Compound  Space group  System  Theory  Remark  Energy of formation [eV per atom]  experiment
NiSi (nickel monosilicide)  Pmmn  -  DFT-PBEsol  -  -0.55  NiSi (Pnma): formation enthalpy -85.9 kJ/mol
In2AlSb2As  P3m1  -  PET-OMAD-S (machine-learned potential)  -  -0.12  -
Cd2ZnCl6  C2/m  2D form, 1 layer  PET-OMat-S+D3(BJ) (machine-learned potential)  -  -1.29  -
Bi5SbSe9  -  sheet  r2SCAN+D4  -  -0.36  -
TiRuO4  Cmmm  -  DFT-PBEsol  doubtful: it includes the strain energy of another functional's geometry  -2.05  -
AlGaZnO4  Imma  -  r2SCAN+D4  -  -2.50  -
Mn2SbPSe6  R3  -  MACE-MPA-0 (machine-learned potential)  doubtful: it includes the strain energy of another functional's geometry  -0.28  -
SnHf3O8  P3m1  -  DFT-PBEsol  -  -2.81  -
Ga2TeS  R3m  -  SCAN  doubtful: it includes the strain energy of another functional's geometry  -0.49  -
ScCu2InO4  C2/m  -  MACE-MPA-0+D3(BJ) (machine-learned potential)  -  -1.87  -
TiMo3Fe8  P3m1  -  DFT-PBEsol  doubtful: it includes the strain energy of another functional's geometry  -0.03  -
B2PN  Cm  -  MACE-MPA-0 (machine-learned potential)  -  -0.28  -
2H-tungsten ditelluride  P6_3/mmc  -  DFT-PBE  doubtful: it includes the strain energy of another functional's geometry  0.02  WTe2 (Pmn21): formation enthalpy -38 kJ/mol (single crystal, 298.15 K, fluorine combustion calorimetry)
LaNi2Ge2  I4/mmm  -  DFT-PBEsol  -  -0.73  -
Y2Sc5InN8  C222  -  DFT (LDA)  -  -1.99  -
Cs2MnH5F  I4mm  -  revPBE  doubtful: it includes the strain energy of another functional's geometry  -0.49  -
Ag2CuSn  Pmm2  -  PW91  doubtful: it includes the strain energy of another functional's geometry  0.07  -
Na3BS3 (sodium orthothioborate)  C2/c  -  PET-OMat-S (machine-learned potential)  -  -0.97  -
Hg2STe  R3m  -  DFT-PBEsol  -  -0.11  -
Zn3SeTe2  P3m1  -  DFT-PBEsol  -  -0.47  -
NaLi3H8O4Cl4  C2/m  -  SevenNet-0 (machine-learned potential)  -  -1.41  -
NbOI2 (niobium oxide diiodide)  C2  2D form, 1 layer  r2SCAN+D3(BJ)  -  -1.57  -
HfZrTi2Si4Ge4  P2  -  PET-OMat-S (machine-learned potential)  -  -0.46  -
AgCu2AuSn2  I4mm  -  SevenNet-0 (machine-learned potential)  -  -0.05  -